First-principles data

With PBEsol, we obtain for a neutral As vacancy in ordered In0.5Ga0.5As0.5Sb0.5 [No. 31] (32-atom cell, μi = μi(pure element)) a ΔEf of 2.34 eV. With PBEsol, we obtain for a neutral As vacancy in RbPbAs [No. 186] (24-atom cell, μi = μi(pure element)) (remark: doubtful: the cell, or its vacuum, may be too small for this result) a ΔEf of 1.26 eV. Calculations on a neutral La vacancy in SrLaAuGe [No. 216] (32-atom cell, μi = μi(pure element)) with HSE06 (remark: doubtful: it includes the strain energy of another functional's geometry) yield a ΔEf of 2.89 eV. Calculations on a neutral Al vacancy (next to 8 Al and 2 Rh) in CaRhAl11 [P-1] (26-atom cell, from the pure elements) with SevenNet-l3i5 (machine-learned potential) yield a ΔEf of 0.23 eV. Calculations on a neutral Mg interstitial in MgAg3Ga3 [No. 148] (28-atom cell, μi = μi(pure element)) with MACE-MPA-0 (machine-learned potential) yield a ΔEf of -0.76 eV. With HSE06, we obtain for neutral Se on the vanadium site in MoVSe4 [No. 51] (24-atom cell, μi = μi(pure element)) (remark: doubtful: it includes the strain energy of another functional's geometry) a ΔEf of 4.67 eV. Calculations on a neutral Y vacancy in Y4ZrN5 [No. 87] (30-atom cell, μi = μi(pure element)) with MACE-MPA-0 (machine-learned potential) yield a ΔEf of 4.75 eV. With PET-OMAD-S+D3(BJ) (machine-learned potential), we obtain for a neutral Hg-on-Zn antisite (site 4 of 7) in HgZn7S8 [P3m1] (48-atom cell, from the pure elements) a ΔEf of 1.37 eV. With MACE-MPA-0 (machine-learned potential), we obtain for a neutral Ni vacancy (next to 3 Co and 9 Ni) in CoNi4 [R-3m] (35-atom cell, Co-rich) a ΔEf of 1.65 eV. With BEEF-vdW, we obtain for a neutral vanadium vacancy (site 1 of 3) in TiV3In2C2 [No. 156] (32-atom cell, μi = μi(pure element)) (remark: doubtful: it includes the strain energy of another functional's geometry) a ΔEf of 2.95 eV. With HSE06, we obtain for a neutral Hf vacancy (site 1 of 2) in ordered HfTa0.5Nb1.5N3 [No. 156] (48-atom cell, μi = μi(pure element)) (remark: doubtful: it includes the strain energy of another functional's geometry) a ΔEf of 2.64 eV. With r²SCAN+SOC, we obtain for neutral Sc on the Ru site in ScRu2Ga2 [No. 127] (30-atom cell, μi = μi(pure element)) (remark: doubtful: it includes the strain energy of another functional's geometry) a ΔEf of 0.65 eV.